Crystal & Functional & B-P bond length in the first product (bond formed by the reaction) [Å] & MBO of the newly formed B–P bond in product 1 & Hirshfeld charge of B in the first product [e] & H-C distance (new bond, second product) [Å] & Mayer bond order (MBO) of the newly formed H–C bond in the second product \\
\hline
gas-phase formation of CH3B(CH3)PH2 and CH4 from B(CH3)3 and PH3 by protonolysis & ωB97X-D3(BJ) & 1.90 & 1.20 & 0.13 & 1.10 & 1.00 \\